First-principles data

Formula & Space group & System & Method & Remark & Result \\
\hline
rock-salt SrO with 2 Be for Sr in 16 formula units & - & one quasi-random cell, stress-free & r2SCAN+rVV10 & not checked against measurements & energy relative to 0.875 rock-salt SrO + 0.125 wurtzite BeO 213 meV per formula unit \\
BAs (F-43m) with 6.25% of the B atoms replaced by C (2.3×10²¹ cm⁻³) & - & regularly spaced neutral dopants, constrained to the pristine r2SCAN cell, no SO coupling & HSE06 on r2SCAN geometries & this method missed its lab check; the band is ill-defined at some k-points & optical effective mass of the electrons 0.420 m_e; unscreened plasma energy 2.74 eV \\
bare W(110) & - & C atom (bonded to 2 H, C and Al, and to W of the surface; C-C 1.52 Å, C-Al 2.16 Å, C-surface W 2.44 Å) of intact adsorbed AlEt3, coverage 0.88 per nm² & PBEsol ΔSCF on r2SCAN+rVV10 geometries & not checked against measurements; at best metastable, as a reacted form is lower & core-level C 1s binding-energy shift (relative to C bonded to 2 H, C and Al in gaseous AlEt3, after adding the adsorbate-free surface's work function) -0.27 eV \\
cubic indium monophosphide & F-43m, cubic & complex formed by the H interstitial and O incorporated on the P sublattice (H_{i}–O_{P}), charge +1, spin 1/2, about C3v symmetry, nucleus: O with 1 H at 0.99 Å and 3 In at 2.39 to 2.41 Å, part of the defect, 0.99 Å from the atom with the most spin & HSE06 & this charge is never the stable one & net p spin on the atom (in its PAW sphere) 0.037 electrons \\
ordered AlSb0.125As0.875 & F-43m, cubic & Se incorporated on the Sb sublattice (Se_{Sb}), ordered alloy, chemical potentials referenced to the elemental phases & r2SCAN with HSE06 band edges & not checked against measurements & formation energy with Fermi level in mid gap -1.49 eV; most stable charge with Fermi level in mid gap 1 e \\
bare Ru(0001) substrate & - & ordered monolayer of the carboxylic acid C7HF5O2 (R-COOH → RCOO* + ½ H2, R = pentafluorophenyl) & r2SCAN+rVV10 on rev-vdW-DF2 geometries & this kind of calculation missed its lab check & packing density with the lowest energy per molecule (out of 2.65, 3.17 and 3.97) 3.97 molecules/nm² \\
monoclinic hafnium(IV) oxide & - & vanadium incorporated on the Hf sublattice, charge +2, spin 1/2, about C1 symmetry, nucleus: V with 6 O at 1.73 to 2.25 Å, part of the defect, 2.85 Å from the atom with the most spin & HSE06 & transition-metal guests' couplings missed their lab check; a lower, rearranged state exists & principal ⁵¹V hyperfine value (smallest in size) -2.09 MHz; principal ⁵¹V hyperfine value (middle in size) -4.02 MHz; principal ⁵¹V hyperfine value (largest in size) -5.33 MHz; core-polarization part of the isotropic ⁵¹V hyperfine coupling 5.13 MHz \\
zirconium trialuminide & I4/mmm, tetragonal & free-standing 1.22 nm thick (101) film, D0_23 structure, 25-layer slab, both surfaces Al-terminated, cut plane 0.49 Å above the next Al layer & r²SCAN & not checked against measurements & excess energy over the bulk crystal (0 K, surplus atoms referred to Al metal) 0.339 eV/atom; excess energy per nominal surface area (0 K, surplus atoms referred to Al metal) 1.92 J/m² \\